First-principles data

HSE06 ΔSCF on r2SCAN geometries gives an O atom (neighbours Zn at 1.94 Å (which has 4 O), Zn at 1.95 Å (4 O), Zn at 2.01 Å (4 O), Zn at 2.02 Å (3 O); 2.6 Å from the defect) at an O vacancy (charge 0; the missing O was bonded to 1 In and 3 Zn; nearest metals Zn at 1.5 Å, Zn at 1.7 Å, In at 1.9 Å, Zn at 2.5 Å and Zn at 3.6 Å) in In-Ga-Zn oxide (amorphous, 1:1:4 metal atomic ratio) (remark: not checked against measurements; a learned potential made the glass) an EB(O 1s) − ⟨EB(O 1s, defect-free film)⟩ of -0.15 eV.
r2SCAN predicts that a nearest-neighbor C(i)–H(i) pair in Si (elemental silicon) (charge -1, C1 symmetry, local vibrational mode: the 6th highest of 6) has a harmonic frequency of 554 cm-1 and a harmonic frequency with ¹³C substituted for ¹²C at the defect C atom of 551 cm-1.
PBEsol predicts that La3Ni2B2N3 (I4/mmm) (r2SCAN structure) has a Sharvin conductance per unit area through the (001) plane of 0.312 ×10¹⁵ S/m², a Sharvin conductance per unit area through the (100) plane of 0.611 ×10¹⁵ S/m², a Sharvin conductance per unit area through the (110) plane of 0.596 ×10¹⁵ S/m², a Sharvin conductance per unit area through the (101) plane of 0.602 ×10¹⁵ S/m² and a Sharvin conductance per unit area through the (111) plane of 0.592 ×10¹⁵ S/m².
LC-ωPBE-D3(BJ)/SMD//B3LYP-D4 gives Ge–Si bond cleavage in GeH(GeH3)(SiH3)-SiH3 (a cluster model of SiGe) by HF in aqueous solution (3 extra explicit H2O, [etchant] = 1 M, direct route, no adduct) (remark: this method missed its lab check; the change with temperature is unreliable; ωB97M-V's barriers for Ge and SiGe are far above those from measured etch rates) a log10 of the per-bond transition state theory rate in s⁻¹ at 80 °C in 1 M etchant of -15.8.
ωB97X-D3(BJ) predicts that gaseous Rh(MeCp)(C4H6) (name: (butadiene)(methylcyclopentadienyl)rhodium) has a Hirshfeld charge of the rhodium atom of 0.34 e, a Hirshfeld partial charge of the methylcyclopentadienyl (MeCp) ligand of -0.12 e and a Hirshfeld charge on the butadiene ligand of -0.21 e.
HISS + transition-state theory with r2SCAN prefactors predicts that O-site vacancy in amorphous quaternary In–Ga–Zn–O, In:Ga:Zn = 2:1:1 (realization no. 6 of the 171-atom cell) (remark: a learned potential made the glass; not checked against measurements) has a log10(D [cm²/s]) (q = +2, T = 100 °C) of -19.6, a log10(D [cm²/s]) (q = +2, T = 200 °C) of -15.9, a log10(D [cm²/s]) (q = +2, T = 300 °C) of -13.5 and a log10(D [cm²/s]) (q = +2, T = 400 °C) of -11.9.
optB88-vdW//rev-vdW-DF2 predicts that MoI2(a) → MoI(a) + I(a) on the Mo(110) facet (remark: this method puts whole depositions too far uphill; a bond is so stretched that an adsorbate may be little more than its pieces) has a ΔrE for separately adsorbed species of -0.08 eV.
LAK on r2SCAN geometries predicts that P42/mnm SnO2 with [Sb_Sn] = 1.7×10²¹ cm⁻³ (6.25% of Sn sites) (periodic dopants in the neutral charge state, lattice vectors of the r2SCAN-relaxed undoped host, spin-orbit effects omitted) (remark: not checked against measurements) has an EF − E_CBM of 1.505 eV.
PBEsol gives Ta solute substituting for W at the edge dislocation with Burgers vector 1/2⟨111⟩ in W (wolfram) (Im-3m) (b = 1/2⟨111⟩, line direction ⟨112⟩, slip plane (110), defect spacing of 7.7 Å along the line) a nearest-neighbor distance of Ta at the dislocation core of 2.72 Å, a Löwdin atomic charge of Ta at the dislocation core of 0.13 e, a core-centre distance of the minimum-energy site of 1.7 Å and an excess Voronoi cell volume at its preferred segregation site in the solute-free core of 16.7 %.
r2SCAN on PBEsol geometries gives a random distribution of Si on the W sublattice of WSi2 (tungsten silicide) (I4/mmm) (defect-to-lattice-site ratio 12.2:100, corresponding to 37% of the tungsten positions) (remark: the lattice partly rebuilt itself on relaxing) an approx. W share of PDOS(EF) of 54 % and an approx. Si share of PDOS(EF) of 46 %.
PBEsol on r2SCAN+rVV10 geometries gives rutile-structured TiO2 with Ti-site co-substitution of 1 Gd and 1 Ta per 8-f.u. supercell (lowest-energy config. found, stress = 0, SG P1, ideal rutile axes, a ≤ b) (remark: not checked against measurements) a mean Born dynamical charge of titanium in the a direction of 5.63 e, a mean Born charge of titanium in the b direction of 5.58 e, a mean titanium Born dynamical charge along c of 6.78 e, a mean Born dynamical charge of gadolinium in the a direction of 4.35 e, a mean Born charge of gadolinium in the b direction of 4.35 e and a mean gadolinium Born dynamical charge along c of 5.31 e.
LAK on r2SCAN geometries gives an In atom (neighbours O at 2.04, 2.05, 2.05 and 2.16 Å; nearest metal Zn at 3.21 Å; 2.32 Å from the defect) at an O vacancy (charge +2; the missing O was bonded to 3 In and 1 Ga; nearest metals Ga at 2.1 Å, In at 2.3 Å, In at 2.6 Å, In at 2.6 Å and Ga at 3.3 Å) in amorphous InGaZnO4 of low density (5.53 g/cm³) (remark: such values missed their lab check, which had only other elements; a learned potential made the glass; includes a lasting rearrangement of the glass) a ¹¹⁵In quadrupolar coupling constant C_Q of -232 MHz and an EFG asymmetry parameter η of 0.79.